First-principles data

crystal  symmetry  method  density of electronic states at ε<sub>F</sub> [per eV per atom]
LiN  Immm, #71  r²SCAN  0.18
Fe<sub>7</sub>Al<sub>4</sub>Ge<sub>6</sub>  Im-3m, #229  r²SCAN  0.33
YPt<sub>4</sub>Sn<sub>12</sub>  Im-3, #204  r²SCAN  0.47
LaScSi<sub>4</sub>  Pbam, #55  r²SCAN  0.34
Ba<sub>4</sub>GaSb  Pnma, #62  r²SCAN  0.10
Sr3PdGe3  C2/m  r²SCAN  0.38
Pd<sub>8</sub>Bi<sub>2</sub>Se  C2/m, #12  r²SCAN  0.40
HfPdGa  P-62m, #189  r²SCAN  0.25